Computed values

- gaseous MnH, name: manganese monohydride: PBE0-D3(BJ)//ωB97X-D3(BJ) (remark: not checked against measurements; a ground state's spin is unsure) vertical ionization energy 7.10 eV, adiabatic IP 7.03 eV, EA (vertical) 0.67 eV, adiabatic electron affinity (AEA) 0.69 eV
- gaseous AsF4, name: arsenic tetrafluoride: ωB97M-V//ωB97X-D3(BJ) (remark: not checked against measurements) vertical ionization energy 11.67 eV, EA (vertical) 3.22 eV, adiabatic electron affinity (AEA) 4.43 eV, VDE of the anion 5.30 eV
- gaseous Al(vinyl), name: vinylaluminium: CCSD(T)//ωB97X-D3(BJ) (remark: not checked against measurements) vertical ionization energy 8.02 eV, adiabatic IP 7.91 eV
- gaseous MoH, name: molybdenum monohydride: B2GP-PLYP-D3(BJ)//ωB97X-D3(BJ) (remark: not checked against measurements) vertical ionization energy 7.57 eV, adiabatic IP 7.56 eV